DFT results

Q: What does PET-OMAD-S (machine-learned potential) give for BaPdSi$_2$ in R-3m?
A: The formation energy from the elements is -0.66 eV per atom.

Task: estimate the r²SCAN+D3(BJ) result for AlGa$_2$InS$_4$Se$_2$ in P1.
Answer: formation energy from the elements -0.89 eV per atom

Task: estimate the optPBE-vdW result for Al$_4$IrMo$_2$Ru$_5$ in I4/mmm.
Answer: formation energy from the elements -0.52 eV per atom

Task: estimate the DFT-PBEsol result for Bi$_2$FInO$_4$ in C2/m.
Answer: formation energy from the elements -1.56 eV per atom